Computed values

## delafossite copper gallium oxide (space group R3̄m), Ag at the Cu position (AgCu), 25% Ag-doped
HSE06 results
unit-cell edge length a: 2.990 angstrom
c lattice constant: 17.53 angstrom
avg. dopant–NN distance (2 neighbors): 2.027 angstrom
relative change in mean atomic volume: 2.457 %

## K₂Li₂TiS₄ (space group P1)
r2SCAN results
remark: doubtful
electron band mass: 6.74 m₀